Calculated properties

rock-salt indium arsenide (space group No. 225)
functional: r2SCAN meta-GGA
G: 33 GPa
elastic modulus (E): 86 GPa
experimental value: InAs (F-43m): shear modulus 28 GPa, Young's modulus 74 GPa

ZrI2 (zirconium diiodide) (space group No. 194)
functional: HSE06 hybrid DFT
calculated E_gap: 0.86 eV
experimental value: ZrI2 (α (β-MoTe2 type), P21/m): band gap 0.1 eV (approximate, electrical)

AlGaTeO6 (space group No. 65)
functional: HSE06 hybrid DFT
calculated E_gap: 3.81 eV

IrRhCa (space group No. 74), spin-orbit: if heavy
functional: the Boltzmann equation for a metal (on r2SCAN's electron-phonon coupling, with PBEsol's spin-orbit correction)
intrinsic (phonon-limited) resistivity ρ at 300 K: 91.75 uOhm cm
r2SCAN electron-phonon resistivity at 300 K in the lowest-resistivity direction, including any SOC correction: 70.99 uOhm cm
r2SCAN electrical resistivity anisotropy ratio (max/min, including any SOC correction): 1.55
electron mean free path λ (300 K): 2.0 nm
τ_Drude (300 K, r2SCAN, SOC-corrected where applicable): 3.7 fs
300 K resistivity of 8-nm-wide square nanowires from r2SCAN, corrected for spin-orbit interaction where applicable: 82.0 uOhm cm

Ga2ZnHf (211) (space group No. 123)
functional: r2SCAN meta-GGA
work function φ: 4.11 eV

Hg2Ni3TeO8 (space group P4332)
functional: r2SCAN+U
ΔE_f: -1.03 eV/atom

Sn3TeS5 (space group I212121), (110) surface
functional: r2SCAN+rVV10
surface energy σ: 0.41 J m-2

GaHgAsCl2 (space group No. 70)
functional: r2SCAN meta-GGA
ΔE_f: -0.81 eV/atom

V2O5 (vanadium pentoxide) (space group No. 75), (001) surface plane
functional: r2SCAN+rVV10
remark: may be polar
surface energy σ: 0.32 J m-2

YTlO3 (space group No. 73)
functional: G0W0 with spin-orbit coupling
calculated E_gap: 2.20 eV

Hf4FeS8 (space group No. 216)
functional: r2SCAN+rVV10
bulk elastic modulus: 71 GPa

LaTiSbO6 (space group P6322)
functional: r2SCAN+U, at 300 K with vibrations
mean atomic volume at T = 300 K including lattice vibrations from r2SCAN with a Hubbard U correction: 13.76 Å³/atom

La2SiO5 (space group P21/c)
functional: GGA-PBEsol
volume: 14.4 Å³/atom

Zn2Ge3O8 (space group No. 212)
functional: r2SCAN, quasi-harmonic to first order
direction-averaged linear expansion coefficient α_L(300 K) computed with the r2SCAN functional: 5.3 10⁻⁶/K
average linear thermal expansion coefficient from 300 to 1000 K calculated with r2SCAN: 6.9 10⁻⁶/K
average Grüneisen parameter at 300 K (r2SCAN): 0.91
r2SCAN thermal pressure coefficient at 300 K: 2.52 MPa/K

MgSnF6 (magnesium hexafluorostannate) (space group No. 148)
functional: r2SCAN meta-GGA
ΔE_f: -3.17 eV/atom

MgCaTe2 (space group No. 166)
functional: r2SCAN+rVV10
ΔE_f: -1.44 eV/atom